HSE06 predicts that interstitial O near the HfO₂/GaN(0001) interface (3.5 Å from interface 1 into the amorphous HfO₂, Ga-polar (0001) GaN/HfO₂, 3 Hf + 1 O neighbours in charge state 0, 4 Hf in charge state -2) (remark: one site in one model; a metastable level; includes a wider rearrangement of the stack; not converged with the cell's size; this method missed its lab check; includes rebonding) has a vertical level above valence band of GaN (charge -1 to -2) of 2.60 eV, a relaxation energy after the vertical transition (charge -1 to -2) of 2.48 eV and a mass-weighted displacement ΔQ between the charge states (-1/-2) of 26.8 amu^½ Å.

r2SCAN predicts that a Ga atom (bonded to 5 O; 2.96 Å from the defect) at interstitial H (charge -1; as H on metal; nearest metals Ga at 1.6 Å, In at 2.6 Å, Ga at 2.7 Å, Zn at 2.7 Å and Ga at 2.8 Å) in a-InGaZnO (In:Ga:Zn = 2:1:1) (remark: not checked against measurements; a learned potential made the glass; usually not the lowest form at this charge; without the cell's charged background, about 0.2 eV higher per unit of positive charge; with the core hole its sign may differ) has an initial-state Ga 1s binding-energy shift (relative to its element's mean in the defect-free film) of -0.04 eV and an initial-state Ga 1s binding-energy shift (relative to the same atom without the defect) of -0.13 eV.

LAK on r2SCAN geometries predicts that an H on metal at an O vacancy holding one H (charge -1; with two electrons trapped on metals) in amorphous indium zinc oxide with an atomic In:Zn ratio of 1:2 (remark: such values missed their lab check, which had only other elements; a learned potential made the glass; most sites may ionize in a larger cell; some sites include a lasting rearrangement of the glass; most sites are probably less stable than at charge +1) has a size of the quadrupole coupling C_Q of ²H (mean over the 10 sites where it's bonded to 2 Zn) of 0.059 MHz.

r2SCAN+rVV10 predicts that wurtzite Zn0.67Mg0.33O with Si on 4.17% of the cation sites and compensating vacancies on 4.17% of the cation sites (stress-free, one quasi-random Zn28Mg16Si2O48 cell, uniform polarization reversal through the layered hexagonal structure) (remark: not checked against measurements) has a switching barrier of 37.1 meV per formula unit, an energy of the reversed state relative to the start, with the dopants left in place of -4.0 meV per formula unit and a spontaneous polarization (half the charge switched along c) of 80.3 μC/cm².

rev-vdW-DF2//r2SCAN+rVV10 gives EtOH adsorbed on AlN(10-10), with one F on each top Al and one H on each top N (adsorbed as the whole molecule, 1.08 per square nanometre) (remark: not checked against measurements) an adsorption energy (negative if bound) of -0.76 eV.

HSE06 gives interstitial O near the interface of amorphous ZrO2 on amorphous SiO2 (0.4 Å into the amorphous ZrO2 from interface 1, bonded to 1 O + 1 Zr at charge +2, bonded to 1 Si + 1 Zr at charge -2, Fermi level at the VBM of amorphous ZrO2, against O2 molecules) (remark: one site in one model; includes a wider rearrangement of the stack; not converged with the cell's size; not checked against measurements) a formation energy (charge +2) of -0.45 eV, a formation energy (charge +1) of 0.09 eV, a formation energy (charge 0) of 1.41 eV, a formation energy (charge -1) of 2.98 eV and a formation energy (charge -2) of 4.10 eV.

PBEsol on HSE06 geometries predicts that Pt(Ga) in GaAs (gallium arsenide) (charge +1, spin 1, about Cs symmetry, nucleus: As with 4 Ga at 2.45 to 2.46 Å, 6.16 Å from the atom with the most spin, mean of 2 alike) (remark: the ground state is unsure; sensitive to the k-mesh; the isotropic part lacks core polarization; in a test radical the isotropic part was over 25% off the all-electron value) has an isotropic ⁷⁵As hyperfine coupling a of 23.0 MHz and an axial ⁷⁵As hyperfine coupling b (A∥ = a + 2b) of 4.62 MHz.

RPBE on r2SCAN+rVV10 geometries predicts that a ferroelectric o-phase (Pca21) Hf₀.₅Zr₀.₅O₂ (001) layer between two grounded Ti-terminated TiN (111) contacts (ordered alloy slab spanning 8 cation planes, NaCl-structure TiN constrained to the film's in-plane lattice, one domain, abrupt interfaces, 1/2 extra hydrogen per outermost cation at the top interface, P referenced to cubic fluorite and pointing at that interface) (remark: the same calculation in HSE06 missed its lab check) has an electron barrier (interface that the polarization points away from) of 0.88 eV, an electron barrier (interface that the polarization points toward) of 1.33 eV, a hole barrier (interface that the polarization points away from) of 3.29 eV and a hole barrier (interface that the polarization points toward) of 2.84 eV.

RPBE on r2SCAN geometries predicts that the recoil ejection of O from the surface of rearranged form of fluorinated β-Ga2O3(010), with terminal F and bridging F (kick 25° from the outward normal at a random open azimuth to the O atom, which has 3 O-Ga bonds to the surface and lies 1.75 Å below the highest atom, 1.37 nm² cell at 0 K) (remark: not checked against measurements) has a frozen-atom removal energy (to take neutral O far away with every atom frozen) of 7.02 eV.

r2SCAN-D4//ωB97X-D3(BJ) gives the gas-phase dissociative electron attachment e⁻ + PMe2(NEtMe) → PMe2⁻ + NEtMe (remark: not checked against measurements) a thermochemical threshold energy at 0 K of 2.13 eV.

PBEsol (partly with r2SCAN force constants) + T-matrix and Boltzmann transport gives C(Zn) in ZnTe (zinc telluride) (charge state 0, 1×10²⁰ defects per cm³) (remark: the same calculation in r2SCAN missed its lab check; from a small supercell, whose images affect the defect strongly) a lattice thermal conductivity at 300 K (with only the defect's mass change) of 19.9 W/(m K) and a lattice thermal conductivity at 300 K (with only the defect's force-constant change) of 11.3 W/(m K).

PBEsol gives polar orthorhombic (Pca21) Hf0.5Zr0.5O2 with Sr on 3.12% of the cation sites and compensating vacancies on 1.56% of the O sites ((111) film at -2% biaxial strain, one quasi-random Zr16Hf15SrO63 cell, uniform polarization reversal with oxygen crossing the cation planes, through Pbcm) (remark: the same calculation in r2SCAN+rVV10 missed its lab check; real films switch at far lower fields) an intrinsic coercive field from the path's steepest slope (forward) of 16.6 MV/cm and an intrinsic coercive field from the path's steepest slope (backward) of 19.4 MV/cm.

rev-vdW-DF2 predicts that the reaction Cu(P(CH3)3)(Cp)* → Cu(P(CH3)3)* + (Cp)* on Al-terminated θ-CuAl2(001) precovered with 3.3 (Cp) per nm² (surface cell area 1.83 nm²) (remark: this method missed its lab check on clean surfaces' barriers; the barrier may be far too high, as the path may not begin at the reactant's lowest pose; the surface itself rearranges; the layer rearranges into a higher form than its reference, and a lower one may exist; the search may have missed a lower arrangement of the layer; any barrier to entering the layer is left out) has an energy of the transition state relative to the gas-phase reactant of -0.22 eV.

r2SCAN gives a W(Hf)-Y(Hf) pair in ordered Hf₀.₅Zr₀.₅O₂ [No. 7] (ferroelectric orthorhombic phase with alternating (001) planes of Hf and Zr, q = +1) (remark: such values missed their lab check) an initial-state O 1s binding-energy shift from the perfect crystal (one atom 0.9 Å from the defect's centre) of 1.55 eV, an initial-state O 1s binding-energy shift from the perfect crystal (one atom 2.1 Å from the defect's centre) of -0.07 eV, an initial-state O 1s binding-energy shift from the perfect crystal (one atom 2.4 Å from the defect's centre) of -0.18 eV, an initial-state O 1s binding-energy shift from the perfect crystal (one atom 2.5 Å from the defect's centre, the lower in value of 2 sorts there) of 0.83 eV, an initial-state O 1s binding-energy shift from the perfect crystal (one atom 2.5 Å from the defect's centre, the higher in value of 2 sorts there) of 0.89 eV and an initial-state O 1s binding-energy shift from the perfect crystal (one atom 2.6 Å from the defect's centre) of 0.36 eV.

BEEF-vdW on rev-vdW-DF2 geometries predicts that an ordered monolayer of the sulfonic acid C18H38O3S (R-SO3H → RSO3* + ½ H2, R = octadecyl) on adsorbate-free Rh(111) surface (areal density 4.02 nm⁻², 1-molecule supercell) (remark: not checked against measurements) has a reaction energy per molecule (from the uncoated surface and the gas, negative if favourable) of -1.92 eV and a work function of the uncoated surface of 5.35 eV.

PBEsol predicts that N-segregated Rh(111)/TiN(001) coincidence interface (area per solute 1.00 nm², supercell with 16:11 surface cells, rotation angle 4.3°, in-plane strains in TiN of 2.4% and -0.8%) (remark: not checked against measurements; an idealized interface, with no sites tried inside the TiN) has a segregation energy from an interstitial site in bulk Rh (negative if bound) (most stable site) of -1.10 eV.